Calculated properties

With PBEsol ΔSCF on r2SCAN+rVV10 geometries, we obtain for an O atom (in C2H6ClO3Si; bonded to O and Si) of the adsorbed product of the step O-SiMe2Cl* + O3 → O-SiMeCl(OOOMe)* (earlier: SiMe2Cl2 binds at O-H and loses Cl as HCl) on low-cristobalite SiO₂ (101) facet terminated by single silanols at 4.9/nm² (surface coverage 0.61 nm⁻²) (remark: its lab check passed, but had no case like this; the product may have lower forms; less sure, as electrons probably drifted into a level that the hole pulls down) a BE(O 1s) relative to E_vac of the surface prior to adsorption (single-line experimental calibration) of 538.76 eV and a XPS chemical shift of O 1s from the substrate component of 0.82 eV.
With r²SCAN, we obtain for a Mg substitutional on B paired with the H interstitial in c-boron nitride (charge 0, atom: N with 1 H at 0.99 Å, 3 B at 1.59 to 1.60 Å and 1 Mg at 1.84 Å, 1.0 Å from the defect) a net Bader charge on N in the ground state of -2.07 e and a shift in the QTAIM atomic charge of N from its value in the defect-free crystal of 0.12 e.
Calculations on an O atom (in a molecule with no bond to the surface; bonded to H and O; accepting an H bond from O) of intact adsorbed H2O2 on hydroxylated α-Al2O3(0001), with 15.3 bridging OH per nm² (coverage 0.73 per nm²) with r2SCAN+rVV10 yield an oxygen–hydrogen bond length of 0.97 Å, a d(O–O) of 1.45 Å, a H-bond distance as acceptor, measured to the H on the donor O of 1.94 Å and a height relative to the topmost heavy atom of the surface before adsorption of 2.7 Å.
With r²SCAN, we obtain for an In atom (with a share of the trapped electrons; neighbours O at 2.16, 2.29, 2.31, 2.32 and 2.43 Å; nearest metal In at 2.92 Å; 1.91 Å from the defect) at an O vacancy holding one H (charge -1; as H on metal; the missing O was bonded to 4 In; nearest metals In at 1.8 Å, In at 1.9 Å, In at 2.1 Å, In at 2.8 Å and Ga at 3.7 Å) in amorphous In-Ga-Zn oxide (In:Ga:Zn = 5:1:3) (remark: not checked against measurements; a learned potential made the glass; it may ionize in a larger cell; metals trap two of the electrons, and in HSE06 such forms are almost never as stable as charge +1; without the cell's charged background, about 0.2 eV higher per unit of positive charge; with the core hole its sign may differ) an initial-state In 1s binding energy relative to the average for indium in the defect-free film of 0.26 eV and an initial-state In 1s core-level shift (CLS) from the same atom's binding energy in the pristine structure of 0.33 eV.
Calculations on the recoil ejection of O from the surface of bare amorphous HfO2 (kick along the outward normal to the O atom, which has 4 O-Hf bonds to the surface and lies 2.20 Å below the highest atom, 1.19 nm² cell at 0 K) with RPBE on r2SCAN geometries (remark: not checked against measurements; a learned potential made the glass) yield a single-point removal energy of neutral O with no geometry optimization of 8.62 eV.
Calculations on the dissociation of [Cd(HSO₄)(H₂O)₅]⁺ into [Cd(SO₄)(H₂O)₅] and H⁺ in aqueous solution (ligand, in any protonation state: sulfate) with ωB97M-V/SMD//B3LYP-D4 with 12 explicit outer waters plus a DLPNO-CCSD(T) correction found without them (remark: the same calculation in ωB97M-V/SMD missed its lab check; the method's mean absolute error on like measurements is 1.9 log units) yield an acidity constant pK_a at 25 °C of -1.1.
Calculations on the etch step F2(g) → 2 F (each on 1 Si), with the surface's N-Si and N-Si and N-Si parted (F2 breaking its F-F bond) on adsorbate-free β-Si₃N₄(101̄0) (periodic slab with a lateral area of 1.32 nm²) with rev-vdW-DF2//r2SCAN+rVV10 (remark: not checked against measurements) yield a ΔE_rxn from isolated reactants to product of -10.92 eV.
With a mean-field microkinetic model on optB88-vdW//rev-vdW-DF2 (worse than guessing on published processes), we obtain for [Cu(Me-amd)]2/B₂H₆ thermal ALD of Cu on Cu(111) (doses: 10 Pa for 2 s then 100 Pa for 10 s, with 5 s purges, Me-amd: N,N'-dimethylacetamidinate) (remark: this model missed its lab check; the precursor already loosens a ligand as it lands; the model has no sink for the precursor's carbon, so any that stays limits growth; no sign that the precursor is stable) a T_max of the ALD window (temperature scan from 50 to 400 °C) of 125 °C.
Calculations on a Zn atom (with a share of the trapped electrons; neighbours O at 1.94, 2.04 and 2.06 Å; nearest metal Zn at 2.44 Å; 4.71 Å from the defect) at interstitial H (charge -1; as a hydroxyl; nearest metals Zn at 2.6 Å, In at 2.6 Å, In at 2.9 Å, In at 2.9 Å and In at 3.0 Å) in amorphous In-Ga-Zn-O (In:Ga:Zn = 2:1:2) with HSE06 ΔSCF on r2SCAN geometries (remark: not checked against measurements; a learned potential made the glass; it may ionize in a larger cell; metals trap two of the electrons, and in HSE06 such forms are almost never as stable as charge +1; without the cell's charged background, about 0.2 eV higher per unit of positive charge) yield a Zn 2p core-level shift (CLS) from the mean Zn binding energy in the pristine film of -0.73 eV.
With rev-vdW-DF2//r2SCAN+rVV10, we obtain for the etch reaction PdCl2(s) + N2H4(g) → PdCl2(N2H4)(g) of bulk solid PdCl₂ (Pnnm) (remark: only r2SCAN+rVV10 has a lab check's verdict) an overall reaction energy per removed atom of 0.74 eV.
Calculations on the band of the symmetric C-H stretch of CH3 bonded to three Mo (one mode per cell) at the reacting site before the step Me* → CH2* + H* (earlier: Me is adsorbed alone) on bare Mo(110) surface (lateral cell size 1.1 nm²) with r2SCAN+rVV10 (remark: such values missed their lab check in r2SCAN+rVV10) yield a harmonic frequency ω of 2734 cm^-1, a band position with Morse anharmonic correction of 2580 cm^-1 and a harmonic wavenumber with deuterium substituted for hydrogen of 1971 cm^-1.
With HISS, we obtain for As on O's site in wurtzite ZnO (P63mc) (net spin 1 μB at charge +2 and 2 μB at charge +1, in a metastable form at charge +2) (remark: one charge is never the lowest (negative U); a lower electronic state was found; this method missed its lab check) a (+2/+1) CTL above the VBM of 0.69 eV and a (+2/+1) CTL below the CBM of 2.77 eV.
Calculations on Sn diffusion along the Σ5 (210)[001] symmetric tilt grain boundary in fcc Ir with r²SCAN (remark: this method missed its lab check) yield a Sn–V pair migration energy along [001] (Ir sites) of 2.54 eV, a Sn–V pair migration energy along [12̄0] (Ir sites) of 2.81 eV, a Sn interstitial(cy) migration barrier along [001] of 1.65 eV and a Sn interstitial(cy) migration barrier along [12̄0] of 2.30 eV.
Calculations on the Fe interstitial in α-gallium mononitride (M_tot = 4 μ_B at q = +2, M_tot = 3 μ_B at q = +1) with DD-r2SCAN + one-dimensional multiphonon theory with HSE06 coupling (remark: other routes probably dominate; depends on where the coupling is taken; such values missed their lab check badly, and real capture can be far faster) yield a direct non-radiative multiphonon capture cross-section for electrons at 300 K, defect initially in charge state +2 of 1.9e-18 cm².
Calculations on Ar segregated to the coincidence interface between Mo(001) and TiN(001) (Γ = 1/0.79 atoms/nm², 8:9 interface supercell, twisted by 45°, TiN lattice strained -0.7% and -0.7%) with r²SCAN (remark: not checked against measurements; an idealized interface, with no sites tried inside the TiN; a lower, rearranged form isn't counted) yield a surface segregation energy, substitutional solute in bulk Mo to the Mo fracture surface, negative if bound of -8.82 eV.
With r2SCAN+rVV10 with HSE06 band edges, we obtain for the O interstitial in Bi₃SbTe₆ (R3̄m) (atomically ordered alloy) (remark: a charge may not be stable; a lower state may be missing; spin-orbit coupling matters here, and is left out; this method missed its lab check) a (0/−2) CTL above the VBM of 0.45 eV and a (0/−2) CTL below the CBM of 0.25 eV.
With DD-r2SCAN, we obtain for a B substitutional on Si paired with a Si-on-Hf antisite in hafnon (hafnium(IV) silicate) (most stable geometry for each charge state) (remark: not checked against measurements) a ΔV_rel (q = -2, E_F = E_V) of -2.6 Å³ and a relaxation volume in charge state -2 with the Fermi level at the conduction band minimum of -10.4 Å³.
With r²SCAN, we obtain for the P interstitial in OsAl (Pm3̄m) (at 1 bar P2, assuming no compound formation) (remark: not checked against measurements) a base-10 logarithm of the solid solubility of phosphorus at 100 °C in atoms per matrix atom of -42.6, a base-10 logarithm of the solid solubility of phosphorus at 400 °C in atoms per matrix atom of -25.9 and a base-10 logarithm of the solid solubility of phosphorus at 800 °C in atoms per matrix atom of -18.1.
With r²SCAN, we obtain for magnesium difluoride (P4₂/mnm) (rutile structure, shear on the (010) plane in the [001] direction, remaining stresses relaxed to zero) a Cauchy shear stress τ under 21% shear deformation of 10.7 GPa, a Cauchy shear stress τ under 24.5% shear deformation of 11.9 GPa, a Cauchy shear stress τ under 28% shear deformation of 12.8 GPa, a Cauchy shear stress τ under 31.5% shear deformation of 13.6 GPa, a Cauchy shear stress τ under 35% shear deformation of 14.0 GPa and a Cauchy shear stress τ under 37.1% shear deformation of 14.1 GPa.
With a collision-limit estimate on ωB97M(2)//PBE0-D3(BJ), we obtain for the gas-phase reaction [Ti(CF3)4]2 → 2 Ti(CF3)4 (remark: not checked against measurements; the functionals disagree widely; a species has a lower, rearranged form) a log10 of an upper bound on the high-pressure rate constant in s⁻¹ at 200 °C of -2.9, a log10 of an upper bound on the high-pressure rate constant in s⁻¹ at 300 °C of 1.3 and a log10 of an upper bound on the high-pressure rate constant in s⁻¹ at 400 °C of 4.2.
With HSE06 on r2SCAN+rVV10 geometries, we obtain for layered hexagonal (held flat) AlN with Mg on 16.7% of the cation sites and Zr on 16.7% of the cation sites (clamped to the wurtzite phase's (0001) plane at +3% biaxial strain, one quasi-random Al32Mg8Zr8N48 cell) (remark: not checked against measurements) a relative energy (wurtzite film = 0) of 87.6 meV per formula unit.
Calculations on an isolated W adatom on 2 ML of pseudomorphic Pd on Ru(0001) with r2SCAN+rVV10 (remark: the added element's arrangement is assumed) yield an adatom–surface-atom exchange energy of -3.176 eV.
With harmonic transition-state theory on RPBE//rev-vdW-DF2, we obtain for the surface reaction of adsorbed H₂O with adsorbed I, giving adsorbed HI and OH, on the mixed Sc/Si-terminated (010) face of ScSi with axes ordered c < a < b a log10 of the forward rate constant in s⁻¹ at 200 °C, per site at unit coverages of -0.6, a log10 of the forward rate constant in s⁻¹ at 300 °C, per site at unit coverages of 1.5, a log10 of the forward rate constant in s⁻¹ at 400 °C, per site at unit coverages of 3.0 and a log10 of the reverse reaction rate per site in s⁻¹ at unit coverages and 300 °C of 11.6.
With r²SCAN, we obtain for a Hf substitutional on La paired with a Sr substitutional on La in hexagonal lanthanum sesquioxide (most stable geometry for each charge state) (remark: not checked against measurements) a relaxation volume in charge state 0 of -1.1 Å³, a strain derivative of the formation energy in charge state 0 under tensile biaxial strain in the (001) plane of 129 meV/%, a strain derivative of the defect formation energy for uniaxial stress along [100] (tensile strain positive), charge state 0, minimum over defect orientations of 18 meV/% and a strain derivative of the defect formation energy for uniaxial stress along [100] (tensile strain positive), charge state 0, maximum over defect orientations of 35 meV/%.